monoclinic InGa4P2N2Sb (space group #8) by r2SCAN meta-GGA => energy of mixing ΔE_mix (reference states: InGa4P4Sb and InGa4N4Sb, both in space group Cm) 48.62 meV atom⁻¹